{"formula": "R-3m RbHoSe2(10-14) on R-3m Th3N4(0001)", "xc": "r²SCAN+rVV10 with HSE06 band edges", "remark": "4f levels left out", "VBM of RbHoSe2 relative to Th3N4 [eV]": -0.183, "CBM of RbHoSe2 relative to Th3N4 [eV]": 0.146}
{"formula": "I-42d CuInTe2(001) on P-3m1 SrMg2N2(0001)", "xc": "r²SCAN+rVV10 with HSE06 band edges", "VBM of CuInTe2 relative to SrMg2N2 [eV]": 0.447, "CBM of CuInTe2 relative to SrMg2N2 [eV]": -1.67}
{"formula": "cubic C(110)/cubic GaN(110) heterointerface", "observed": "C on GaN: Schottky barrier for holes 1.68 eV (film, 6.9e+17 carriers per cm³, p-type; CVD monolayer graphene contact annealed at 550 C; thermionic field emission fit, contact resistance vs temperature), Schottky barrier for electrons 1.24 eV (graphene contact)", "xc": "r²SCAN+rVV10 with HSE06 band edges", "VBM of C relative to GaN [eV]": 0.681, "CBM of C relative to GaN [eV]": 2.98}
{"formula": "monoclinic HfZrO4(001) [ferroelectric hafnia (100)]/HfS3(001) heterointerface", "xc": "r²SCAN+rVV10 with HSE06 band edges", "VBM of HfZrO4 relative to HfS3 [eV]": -2.12, "CBM of HfZrO4 relative to HfS3 [eV]": 1.66}
{"formula": "ZnTe(110)/tetragonal ZrO2(001) heterointerface, fit 2", "xc": "r²SCAN+rVV10 with HSE06 band edges", "VBM of ZnTe relative to ZrO2 [eV]": 3.59, "CBM of ZnTe relative to ZrO2 [eV]": -0.0691}
{"formula": "Si3Ge(112) [diamond structure (110)]/BeTe(110) heterointerface", "xc": "r²SCAN+rVV10 with HSE06 band edges", "VBM of Si3Ge relative to BeTe [eV]": 0.571, "CBM of Si3Ge relative to BeTe [eV]": -0.988}
{"formula": "CuInO2(01-12)/TiO2(110) (P42/mnm) heterointerface", "xc": "r²SCAN+rVV10 with HSE06 band edges", "VBM of CuInO2 relative to TiO2 [eV]": 1.90, "CBM of CuInO2 relative to TiO2 [eV]": 0.216}
{"formula": "NaInS2(10-14)/CuInSe2(110) heterointerface", "xc": "r²SCAN+rVV10 with HSE06 band edges", "VBM of NaInS2 relative to CuInSe2 [eV]": -1.67, "CBM of NaInS2 relative to CuInSe2 [eV]": 0.394}
{"formula": "Y6WO12(01-12)/AgInO2(01-12) heterointerface", "xc": "r²SCAN+rVV10 with HSE06 band edges", "VBM of Y6WO12 relative to AgInO2 [eV]": -1.01, "CBM of Y6WO12 relative to AgInO2 [eV]": 1.79}
{"formula": "Ba4Sb2O(101)/KI(100) heterointerface", "xc": "r²SCAN+rVV10 with HSE06 band edges", "VBM of Ba4Sb2O relative to KI [eV]": 2.90, "CBM of Ba4Sb2O relative to KI [eV]": -0.859}
{"formula": "RbMnF3(111)/4H SiC(10-10) heterointerface", "xc": "r²SCAN+rVV10 with HSE06 band edges", "VBM of RbMnF3 relative to SiC [eV]": -0.749, "CBM of RbMnF3 relative to SiC [eV]": 1.60}
{"formula": "ZnTe(110)/SiO2(100) (P41212) heterointerface", "xc": "r²SCAN+rVV10 with HSE06 band edges", "VBM of ZnTe relative to SiO2 [eV]": 3.06, "CBM of ZnTe relative to SiO2 [eV]": -2.46}